First-principles data

## Cd₃S₂Te [Cm], under biaxial strain of +1.5% in the (001) plane
HSE results
mean electron effective mass: 0.14 m_e

## Cu2InGaS4 [I-42m]
HSE results
computed smallest direct gap: 1.466 eV
median energy of the optical transitions: 6.349 eV

## Ca₂PbBr₆ [P-31m]
r²SCAN+D3(BJ) results
mean electron effective mass: 1.41 m_e

## TiCrP₈ [C2]
HSE results
density of states within about 0.2 eV of the Fermi level: 0.190 states/eV per atom
spin polarisation near the Fermi level: -87.69 %
largest spin moment on one atom: 2.038 μB

## Fe₃SnTe₂ [P6₃/mmc]
LDA results
formation energy: 0.00 eV/atom

## Ti₄IrAl₅ [P4/mmm]
MACE-MPA-0 (machine-learned potential) results
bulk modulus: 135 GPa

## CoAlSn [I4mm]
LDA results
computed band gap: 0.00 eV

## potassium chloroaurate [P2₁/c], +2.4% uniaxial strain parallel to [010]
r²SCAN results
mean electron effective mass: 0.96 m_e

## CoRuAg₁₄ [Cmmm]
LDA results
remark: doubtful: it includes the strain energy of another functional's geometry
formation energy: 0.24 eV/atom

## NbMoWSSe5 [Cm], +1.2% biaxial strain in the (001) plane
GFN1-xTB (tight binding) results
remark: doubtful: the average over energy may be far from the value at the Fermi level itself, and can even change the other way
density of states within about 0.2 eV of the Fermi level: 0.655 states/eV per atom

## Sr3WO6 [Fm-3m], at 3 GPa
GGA-PBEsol results
mean electron effective mass: 0.74 m_e

## ZrTi₂NiSi₄ [Pm], under biaxial strain of -2.4% in the (001) plane
GGA-PBEsol results
density of states within about 0.2 eV of the Fermi level: 0.582 states/eV per atom
energy relative to the unstrained cell: 10.31 meV/atom
mean in-plane stress, positive in tension: -4.420 GPa

## HgMn₆Te₇ [I-4m2]
MACE-MPA-0 (machine-learned potential) results
volume: 33.6 Å³/atom

## InBPSb [P3m1], -3.6% strain along the [1-100] axis, no transverse cell relaxation
GGA-PBEsol results
energy relative to the unstrained cell: 13.15 meV/atom
uniaxial stress, positive in tension: -5.417 GPa

## Pd₃WSe₅ [R3]
r²SCAN results
density: 8.621 g/cm³
mean distance to the nearest neighbour: 2.485 Å
lattice constant a: 6.646 Å
lattice constant c: 13.57 Å
mean distance from the W site to its 3 nearest neighbours: 2.393 Å

## Ti₆IrBi [Pm-3]
HSE results
computed band gap: 0.00 eV

## Ni₄CuIn [F-43m]
MS-PBEl results
density of states within about 0.2 eV of the Fermi level: 0.884 states/eV per atom

## CsKNa₂Te₂ [I-4m2]
HSE results
computed band gap: 2.75 eV

## Al₅InNP₃As₂ [Pm]
HSE results
computed band gap: 0.63 eV

## NbW₄CrN₆ [P-6m2], FM state
LDA results
net magnetic moment: 0.14 μB/atom

## GeSi5 [P-3m1], -2% uniaxial strain along [0001]
r²SCAN results
lowest optical phonon at the zone centre (negative if imaginary): 56.89 cm⁻¹

## CuV₂Si₂ [P4/mbm]
GGA-PBEsol results
remark: doubtful: two programs disagree under PBEsol
extinction coefficient at 589 nm: 2.785

## Cr₃MnSe₈ [R-3m]
rev-vdW-DF2+SOC results
computed band gap: 0.00 eV

## CrCu2ZnN [P4/mmm]
LDA results
density of states within about 0.2 eV of the Fermi level: 0.516 states/eV per atom
spin polarisation near the Fermi level: 20.98 %
largest spin moment on one atom: 0.825 μB
magnetocrystalline anisotropy (positive for an easy axis): -0.009 meV/atom
magnetocrystalline anisotropy per volume (positive for an easy axis): -0.127 MJ/m³
orbital moment of the most magnetic element: -0.004 μB